Calculated properties

| Compound | System | Functional | Remark | Result |
|---|---|---|---|---|
| amorphous indium gallium zinc oxide with an atomic ratio of In:Ga:Zn = 3:1:2 | O atom (bonded to 2 In, 1 Ga and 1 Zn; 2.53 Å from the defect) at an O vacancy holding one H (charge +1; as H on metal; the missing O was bonded to 2 In, 1 Ga and 1 Zn; nearest metals In at 2.0 Å, In at 2.2 Å, Ga at 2.3 Å, Zn at 2.9 Å and Ga at 3.3 Å) | r2SCAN | such values missed their lab check; a learned potential made the glass | ¹⁷O QCC (C_Q) -2.12 MHz; electric-field-gradient (EFG) asymmetry η 0.22 |
| amorphous In-Ga-Zn oxide (In:Ga:Zn = 4:2:3) | O atom (bonded to 1 In, 1 Ga and 2 Zn at 1.84 to 2.28 Å), defect-free, quenched sample 1 | LAK on r2SCAN geometries | such values missed their lab check; a learned potential made the glass | ¹⁷O QCC (C_Q) 4.04 MHz |
| amorphous In-Zn oxide (In:Zn = 5:1) | O atom (bonded to 3 In and 1 Zn; 3.80 Å from the defect) at interstitial H (charge +1; as a hydroxyl; nearest metals In at 2.5 Å, In at 2.7 Å, In at 2.8 Å, In at 2.8 Å and In at 2.9 Å) | LAK on r2SCAN geometries | such values missed their lab check; a learned potential made the glass | ¹⁷O QCC (C_Q) -2.84 MHz |
| amorphous In-Ga-Zn oxide (In:Ga:Zn = 3:1:1) | O atom (bonded to 2 In, 1 Ga and 1 Zn; to 3 In and 1 Ga without the defect; 3.57 Å from the defect) at interstitial H (charge -1; as a hydroxyl; nearest metals Ga at 2.3 Å, In at 2.5 Å, In at 2.5 Å, In at 2.8 Å and Ga at 2.9 Å) | LAK on r2SCAN geometries | such values missed their lab check; a learned potential made the glass; it may ionize in a larger cell; metals trap two of the electrons, and in HSE06 such forms are almost never as stable as charge +1; includes a lasting rearrangement of the glass | ¹⁷O QCC (C_Q) 1.49 MHz |
| amorphous form of InGaZnO4 | O atom (neighbours Ga at 1.85 Å (which has 4 O), Zn at 2.10 Å (4 O), Zn at 2.14 Å (5 O), In at 2.22 Å (4 O); 2.32 Å from the defect) at an O vacancy (charge 0; the missing O was bonded to 2 In, 1 Ga and 1 Zn; nearest metals In at 2.0 Å, In at 2.1 Å, Ga at 2.4 Å, Zn at 2.4 Å and In at 3.2 Å) | HSE06 on r2SCAN geometries | such values missed their lab check; a learned potential made the glass | ¹⁷O QCC (C_Q) -3.16 MHz; electric-field-gradient (EFG) asymmetry η 0.44 |
| amorphous In-Ga-Zn oxide (In:Ga:Zn = 10:1:1) | O atom (bonded to 2 In and 1 Ga; 2.78 Å from the defect) at interstitial H (charge +1; as a hydroxyl; nearest metals In at 2.6 Å, In at 2.6 Å, In at 3.0 Å, In at 3.1 Å and In at 3.2 Å) | r2SCAN | such values missed their lab check; a learned potential made the glass; includes a lasting rearrangement of the glass | ¹⁷O QCC (C_Q) 4.65 MHz; electric-field-gradient (EFG) asymmetry η 0.71 |
| amorphous oxide of In and Ga in the atomic ratio 3:1 | O atom (bonded to 3 In at 2.11 to 2.22 Å), defect-free, quenched sample 4 | LAK on r2SCAN geometries | such values missed their lab check; a learned potential made the glass | ¹⁷O QCC (C_Q) 3.56 MHz |
| amorphous indium gallium zinc oxide with an atomic ratio of In:Ga:Zn = 1:3:2 | O atom (bonded to 2 Ga and 1 Zn at 1.81 to 2.07 Å) (the lower in coupling of 2 such), defect-free, quenched sample 7 | r2SCAN with semicore states | such values missed their lab check; a learned potential made the glass | ¹⁷O QCC (C_Q) 3.95 MHz |
| amorphous oxide of In and Zn in the atomic ratio 1:2 | O atom (bonded to 4 Zn; 2.88 Å from the defect) at an O vacancy holding one H (charge -1; as H on metal; the missing O was bonded to 1 In and 3 Zn; nearest metals In at 1.9 Å, Zn at 1.9 Å, Zn at 2.3 Å, Zn at 2.4 Å and Zn at 3.6 Å) | HSE06 on r2SCAN geometries | such values missed their lab check; a learned potential made the glass; it may ionize in a larger cell; metals trap two of the electrons, and in HSE06 such forms are almost never as stable as charge +1 | ¹⁷O QCC (C_Q) 1.94 MHz |
| amorphous oxide of In and Ga in the atomic ratio 1:1 | O atom (bonded to 1 In and 2 Ga at 1.82 to 2.16 Å) (the lower in coupling of 2 such), defect-free, quenched sample 1 | r2SCAN with semicore states | such values missed their lab check; a learned potential made the glass | ¹⁷O QCC (C_Q) 4.87 MHz |
| amorphous form of In2O3 | O atom (bonded to 3 In; 3.26 Å from the defect) at an O vacancy holding two H (charge 0; as two H on metals; the missing O was bonded to 4 In; nearest metals In at 2.0 Å, In at 2.2 Å, In at 2.3 Å, In at 2.6 Å and In at 3.7 Å) | r2SCAN | such values missed their lab check; a learned potential made the glass | ¹⁷O QCC (C_Q) 4.68 MHz; electric-field-gradient (EFG) asymmetry η 0.54 |
| amorphous In-Ga oxide (In:Ga = 1:5) | O atom (bonded to 1 In and 2 Ga; 3.17 Å from the defect) at interstitial H (charge +1; as a hydroxyl; nearest metals Ga at 2.5 Å, Ga at 2.5 Å, Ga at 2.7 Å, Ga at 2.8 Å and Ga at 3.1 Å) | r2SCAN | such values missed their lab check; a learned potential made the glass | ¹⁷O QCC (C_Q) 5.55 MHz; electric-field-gradient (EFG) asymmetry η 0.69 |
| amorphous indium gallium zinc oxide with an atomic ratio of In:Ga:Zn = 1:1:2 | O atom (bonded to 1 In, 1 Ga and 1 Zn at 1.82 to 2.08 Å), defect-free, quenched sample 1 | r2SCAN | such values missed their lab check; a learned potential made the glass | ¹⁷O QCC (C_Q) 4.86 MHz; electric-field-gradient (EFG) asymmetry η 0.74 |
| amorphous In-Ga-Zn oxide (In:Ga:Zn = 5:1:3) | O atom (bonded to 2 In, 1 Ga and 1 Zn; 3.69 Å from the defect) at interstitial H (charge +1; as a hydroxyl; nearest metals Zn at 2.4 Å, In at 2.7 Å, Ga at 2.8 Å, In at 2.8 Å and Zn at 3.0 Å) | HSE06 on r2SCAN geometries | such values missed their lab check; a learned potential made the glass | ¹⁷O QCC (C_Q) -1.24 MHz |
| amorphous indium gallium zinc oxide with an atomic ratio of In:Ga:Zn = 1:1:4 | O atom (bonded to 4 Zn at 1.94 to 2.08 Å), defect-free, quenched sample 4 | r2SCAN with semicore states | such values missed their lab check; a learned potential made the glass; the sign means little, as η is near 1 | ¹⁷O QCC (C_Q) 3.37 MHz |
| amorphous oxide of In and Zn in the atomic ratio 1:1 | O atom (bonded to 3 In; 3.84 Å from the defect) at interstitial H (charge -1; as H on metal; nearest metals Zn at 1.7 Å, In at 1.8 Å, Zn at 2.5 Å, In at 2.8 Å and Zn at 3.3 Å) | LAK on r2SCAN geometries | such values missed their lab check; a learned potential made the glass; usually not the lowest form at this charge | ¹⁷O QCC (C_Q) 5.20 MHz |
| amorphous indium gallium zinc oxide with an atomic ratio of In:Ga:Zn = 5:1:6 | O atom (bonded to 1 In, 1 Ga and 2 Zn at 1.82 to 2.32 Å), defect-free, quenched sample 1 | r2SCAN with semicore states | such values missed their lab check; a learned potential made the glass | ¹⁷O QCC (C_Q) -2.25 MHz |
| amorphous oxide of In and Zn in the atomic ratio 1:5 | O atom (bonded to 1 In and 3 Zn; 3.20 Å from the defect) at an O vacancy holding one H (charge +1; as H on metal; the missing O was bonded to 4 Zn; nearest metals Zn at 1.9 Å, Zn at 2.0 Å, Zn at 2.0 Å, Zn at 2.8 Å and Zn at 3.1 Å) | LAK on r2SCAN geometries | such values missed their lab check; a learned potential made the glass | ¹⁷O QCC (C_Q) 5.80 MHz |
| amorphous form of Ga2O3 | O atom (bonded to 3 Ga; to 4 Ga without the defect; 3.40 Å from the defect) at interstitial H (charge -1; as a hydroxyl; nearest metals Ga at 2.4 Å, Ga at 2.4 Å, Ga at 2.8 Å, Ga at 3.0 Å and Ga at 3.3 Å) | LAK on r2SCAN geometries | such values missed their lab check; a learned potential made the glass; metals trap two of the electrons, and in HSE06 such forms are almost never as stable as charge +1; includes a lasting rearrangement of the glass | ¹⁷O QCC (C_Q) 4.88 MHz |
| amorphous oxide of In and Zn in the atomic ratio 1:3 | O atom (bonded to 1 In and 3 Zn; 2.13 Å from the defect) at interstitial H (charge -1; as a hydroxyl; nearest metals Zn at 2.4 Å, In at 2.5 Å, Zn at 2.6 Å, In at 2.6 Å and Zn at 2.8 Å) | LAK on r2SCAN geometries | such values missed their lab check; a learned potential made the glass; metals trap two of the electrons, and in HSE06 such forms are almost never as stable as charge +1; includes a lasting rearrangement of the glass | ¹⁷O QCC (C_Q) -1.94 MHz |
| amorphous indium gallium zinc oxide with an atomic ratio of In:Ga:Zn = 2:1:3 | O atom (bonded to 4 In; 3.50 Å from the defect) at interstitial H (charge -1; as a hydroxyl; nearest metals Zn at 2.4 Å, Ga at 2.5 Å, In at 2.7 Å, In at 2.7 Å and In at 2.7 Å) | r2SCAN | such values missed their lab check; a learned potential made the glass; metals trap two of the electrons, and in HSE06 such forms are almost never as stable as charge +1; includes a lasting rearrangement of the glass | ¹⁷O QCC (C_Q) 2.60 MHz; electric-field-gradient (EFG) asymmetry η 0.82 |
| amorphous indium gallium zinc oxide with an atomic ratio of In:Ga:Zn = 2:2:1 | O atom (bonded to 3 In and 1 Ga at 1.87 to 2.25 Å), defect-free, quenched sample 1 | r2SCAN | such values missed their lab check; a learned potential made the glass | ¹⁷O QCC (C_Q) -2.61 MHz; electric-field-gradient (EFG) asymmetry η 0.81 |
| amorphous In-Ga-Zn oxide (In:Ga:Zn = 2:1:1) | O atom (bonded to 3 In; 3.97 Å from the defect) at interstitial H (charge -1; as a hydroxyl; nearest metals In at 2.5 Å, Zn at 2.5 Å, In at 2.6 Å, In at 2.6 Å and Zn at 2.7 Å) | HSE06 on r2SCAN geometries | such values missed their lab check; a learned potential made the glass; metals trap two of the electrons, and in HSE06 such forms are almost never as stable as charge +1; the sign means little, as η is near 1 | ¹⁷O QCC (C_Q) 4.17 MHz |
| amorphous In-Ga oxide (In:Ga = 1:2) | O atom (bonded to 1 In and 3 Ga at 1.86 to 2.28 Å), defect-free, quenched sample 1 | r2SCAN | such values missed their lab check; a learned potential made the glass | ¹⁷O QCC (C_Q) -3.76 MHz; electric-field-gradient (EFG) asymmetry η 0.61 |